Simulation summary

Crystal, Symmetry, Method, Atomic volume [Å³ per atom]
Ga2Cu2O5, "P-1, triclinic", r²SCAN, 10